Formula & System & Method & Remark & Log10 of the uptake rate on Cu(111) over that on SiOCH (150 °C) & Log10 of the uptake rate on Cu(111) over that on SiOCH (250 °C) & Log10 of the uptake rate on Cu(111) over that on SiOCH (350 °C) \\
\hline
bare Cu(111) versus methylated amorphous SiO2 (a model of SiOCH), with 2.8 Si-CH3 and 1.4 OH per nm² & initial uptake of RuO4 after the inhibitor butylphosphonic acid (100 Pa; a full layer wherever it stays), precursor at 10 Pa & transition-state theory on r²SCAN+rVV10 (no better than guessing on published processes) & this method missed its lab check on sticking probabilities; first steps on ideal surfaces, not a film's selectivity; one patch of a glass that a learned potential made; the slab may have a lower form; this approach missed its lab check on selectivity; uptake on Cu(111) may be too low; uptake on SiOCH may be too low & -0.2 & -0.3 & -0.4 \\